Computed values

LDA gives rock-salt baria (-1% biaxial strain in the (001) plane) a cell volume per atom of 20 Å^3/atom.

r2SCAN predicts that In4Al2AsPSb4 (C2) has a cell volume per atom of 30 Å^3/atom.

HSE06+D3 gives orthorhombic Lu$_{2}$Sc$_{2}$S$_{4}$Br$_{3}$Cl (No. 42) a cell volume per atom of 27 Å^3/atom.

PBEsol predicts that hexagonal Ti$_{4}$CuC$_{2}$Sb (No. 187) has a cell volume per atom of 14 Å^3/atom.